Computed values

At the hybrid DFT (HSE06) level, germanium replacing gallium (Ge_Ga) in GaZr2C in #160 (sublattice concentration 1/7) shows a density of states within about 0.4 eV of the Fermi level of 0.279 states/eV per atom.
At the DFT (r2SCAN) level, Pt12Cr3V in #229 shows a calculated band gap of 0.0 eV.
According to HSE06+D3(BJ), a neutral iodine antisite on the tellurium site (I_Te) in HfTeHI in #160 (28 atoms per supercell) has a calculated widest gap near the Fermi level of 2.042 eV and a calculated gap between filled and empty levels of 0.000 eV.
According to DFT (r2SCAN), the (100) surface of AgCuS in Pnma (4.0 Å film) has a surface energy of 0.7 J/m².
According to MVS, cobalt replacing nickel (Co_Ni) in B20 NiSi (Co doping level: 25%) has a density of states within about 0.4 eV of the Fermi level of 0.278 states/eV per atom.
At the PET-OMat-S (machine-learned potential) level, tungsten replacing palladium (W_Pd) in 1T-PdTe2 (sublattice concentration 1/9) shows a substitution energy of 2.2 eV.
At the hybrid DFT (HSE06) level, hafnium replacing vanadium (Hf_V) (site 1 of 2) in V2Nb2SrO11 in #8 (sublattice concentration 1/4) shows a lattice constant a of 9.313 Å, a lattice constant b of 5.711 Å, a lattice constant c of 9.372 Å, a mean distance from the doped site to its 4 nearest neighbours of 1.961 Å and a change in volume per atom of 1.429 %.
At the HSE03 level, a neutral oxygen-site vacancy (v_O) in V2UO6 in #162 (27 atoms per supercell) shows a net spin moment of the cell of 14 μB and a largest spin moment on one atom of 1.414 μB.
At the DFT (LDA) level, a (10-11)-oriented surface of SnKF3 in #148 (5.3 Å thin film) (remark: doubtful: it includes the strain energy of another functional's geometry) shows a surface energy of 0.5 J/m².
According to DFT (r2SCAN), a (101)-oriented surface of YMg4Ca5 in #123 (3.8 Å thin film) has a mean distance to the nearest neighbour of 3.383 Å, a distance between the film's outermost nuclei of 3.712 Å and a shortest distance between two atoms of 3.307 Å.
At the DFT (r2SCAN) level, Ag3Br2Cl2 in #2 shows a lattice constant a of 4.040 Å, a lattice constant b of 6.565 Å, a lattice constant c of 6.730 Å, a density of 5.356 g/cm³, a mean distance to the nearest neighbour of 2.609 Å and a shortest distance between two atoms of 2.575 Å.
According to DFT-PBEsol, zinc replacing germanium (Zn_Ge) in Co2Mg2Ge in #12 (sublattice concentration 1/6) has a lattice constant a of 8.340 Å, a lattice constant b of 8.339 Å, a lattice constant c of 4.171 Å, a mean distance from the doped site to its 4 nearest neighbours of 2.384 Å and a change in volume per atom of -0.038 %.
According to r2SCAN+rVV10, a (001)-oriented surface of Al2NiSc in #63 (6.6 Å thin film) has a density of states within about 0.2 eV of the Fermi level of 0.700 states/eV per atom.
At the hybrid DFT (HSE06) level, a (100)-oriented surface of Al2GaPAs2 in #71 (7.2 Å thin film) shows a calculated band gap of 0.0 eV.
According to DD-r2SCANH, Mg substituting for Ag (5-fold site) in Ag2Cr2O7 in P-1 (1 in 8) has a calculated gap between filled and empty levels of 1.709 eV, a net spin moment of the cell of 1 μB and a largest spin moment on one atom of 0.864 μB.
At the hybrid DFT (HSE06) level, a (010)-oriented surface of TaLaN2O in #57 (11.2 Å thin film) shows a surface energy of 1.3 J/m².
According to r2SCAN+D3(BJ), As substituting for S (next to 3 Sn) in HfSnSSe3 in P3m1 (1 in 6) has a lattice constant a of 3.768 Å, a lattice constant c of 24.31 Å, a mean distance from the doped site to its 3 nearest neighbours of 2.675 Å and a change in volume per atom of -0.324 %.
According to vdW-DF-cx, Hf substituting for Nb (site 1 of 2) in TiNb3Mo4 in Pmmm (16.7% Hf) (remark: doubtful) has a density of states within about 0.4 eV of the Fermi level of 1.018 states/eV per atom.
According to hybrid DFT (HSE06), GaInSc3N5 in #160 has a calculated widest gap near the Fermi level of 1.726 eV and a calculated gap between filled and empty levels of 1.726 eV.
According to hybrid DFT (HSE06), Br substituting for N (site 1 of 2) in orthorhombic ZnSiN2 in Pna21 (12.5% Br) (remark: doubtful: the cells may differ in a second way, such as a distortion that only some of them made, so their differences needn't come from the stated change) has a calculated widest gap near the Fermi level of 1.808 eV and a calculated gap between filled and empty levels of 1.778 eV.
According to PET-OMat-S (machine-learned potential), PtIn5 in I4/mcm (remark: without LO-TO splitting) has a highest zone-center phonon frequency of 161 cm⁻¹.
At the MACE-MPA-0 (machine-learned potential) level, Al5Zn3 in #166 shows a volume of 16 Å³ per atom.
According to HSE12s, a (001)-oriented surface of Al3Ga2Zr in #15 (11.7 Å thin film) (remark: doubtful: it includes the strain energy of another functional's geometry) has a surface energy of 0.8 J/m².
At the SOGGA level, Ba2LaRh in P4/nmm (remark: doubtful: it includes the strain energy of another functional's geometry) shows a formation energy of -0.2 eV per atom.